DFT results

[HSE06, with r²SCAN's spin-orbit correction] YAlSe3 [Pnma], wavelength: 193, thickness: 2000, diameter: 80, bias: 5, gap: HSE06, bands: semilocal: calculated band gap in the photodiode = 1.35 eV
[r²SCAN0] Zn2HfO4 [P4122]: calculated least direct gap = 5.84 eV, density = 7.65 g/cm³, energy above competing phases = 74 meV/atom
[Meep, on r²SCAN] BaZnIn [Pnma]: wire-grid extinction ratio at 193 nm = 2.4 dB, wire-grid transmittance at 193 nm = 19 %
[r2SCAN] two-layer pseudowollastonite (CaSiO3) [C2/c]: electronic permittivity by r2SCAN = 2.72